First-principles data

According to r2SCAN+rVV10 on rescaled PBEsol geometries, the silver impurity atom on the (111) facet of cubic Ni [Fm-3m] (Ag adatom bound to the {100}-microfaceted (A) step of unreconstructed (557), terrace width 12.0 Å, Ag spacing 7.3 Å along the step) has a magnetic moment on the Ag atom of 0.0 μ_B.